First-principles data

WC gives K2Ca2AsBi (P4mm) a calculated direct gap E$_{g}$,dir of 0.950 eV.